DFT results

When interstitial H near the interface of amorphous Al2O3 on ZnO(11-20) (5.5 Å into the ZnO from interface 1, bonded to 1 O at charge +1, bonded to 3 Zn at charge -1) is calculated with TASK (remark: one site in one model; one charge is only metastable; the same calculation in HSE06 missed its lab check), the +1/0 CTL relative to the ZnO VBM is 3.23 eV.